Calculated properties

[ωB97M-V//r²SCAN+rVV10] H-covered Si(111), reaction SiCl2(g) + H* → SiHCl2* (insertion in a surface bond) at a surface Si atom, 1.15 nm² cell (remark: not checked against measurements): adsorption energy before reaction (negative if bound) = -0.29 eV, reaction energy (from the separated reactants to the product) = -1.72 eV
[HSE06-D3(BJ)//r²SCAN+rVV10 with a CCSD(T) cluster correction] α-cristobalite SiO2(101) with 4.9 single silanols per nm², etch step (*O)3SiH + HF(g) → (*O)3SiF + H2(g) (HF replacing H), 1.63 nm² cell (remark: not checked against measurements): adsorption energy before reaction (negative if bound) = -0.63 eV, reaction energy (from the separated reactants to the separated products) = -1.41 eV, reaction energy (from the separated reactants to the adsorbed products, before desorption) = -1.48 eV, desorption energy of the gaseous product = 0.07 eV